First-principles data

crystal & case & functional & remark & ε(+2/0) − E_VBM, Al₀.₂₅Ga₀.₇₅N [eV] \\
\hline
an N vacancy with added Cl near the interface of Si3N4 on the polar faces of Al0.25Ga0.75N & 1.2 Å into the amorphous Si3N4 from interface 1, the metal face, (0001), of Al0.25Ga0.75N against Si3N4 & r²SCAN & one site in one model; includes a wider rearrangement of the stack; the same calculation in HSE06 missed its lab check & 2.53 \\